Calculations on a substitutional sulfur dopant (S_C) in diamond (carbon) (electrically neutral, 1x10^20 defects/cc) with r2SCAN + T-matrix and Boltzmann transport (remark: this method missed its lab check) yield an average rate of phonon scattering by defects at 4 THz of 2.2 ns⁻¹, an average rate of phonon scattering by defects at 6 THz of 22 ns⁻¹, an average rate of phonon scattering by defects at 8 THz of 300 ns⁻¹, an average rate of phonon scattering by defects at 12 THz of 350 ns⁻¹, an average rate of phonon scattering by defects at 16 THz of 240 ns⁻¹ and an average rate of phonon scattering by defects at 24 THz of 130 ns⁻¹.